BiIO₆ (R3, #146) by hybrid DFT (HSE06) => theoretical band gap 2.57 eV
Hf₄Hg₂CN₂ (P3̄m1, #164) by r2SCAN+rVV10 => net moment 0.00 μB/atom
CsWPt₅Tl₂ (P4/mmm, #123), (001)-oriented surface, alternative termination by r2SCAN+rVV10 => surface energy 0.71 J/m2
LiPt₃B (P6̄2m, #189) by DFT (r2SCAN) => density 15.52 g/cm³, cohesive energy 5.37 eV/atom, states at Fermi level 0.354 per eV per atom
lanthanum(III) tungstate (C2/c, #15) by DFT (r2SCAN) => energy of formation -2.87 eV/atom; vs measured: formation enthalpy = -4540 kJ/mol
B2 HfIr (Pm3̄m, #221), (211)-oriented surface by DFT (PBE) => work function 3.83 eV
3C-SiC:OV⁰ (back atom: C) at ε = (+1.4, +1.4, −0.6)% by r2SCAN => zero-phonon line 1.200 eV, Huang-Rhys factor S 1.16, Stark dipole along z -0.796 D
NaSr3TaO6 (R-3c) by DFT (r2SCAN) => net moment 0.00 μB/atom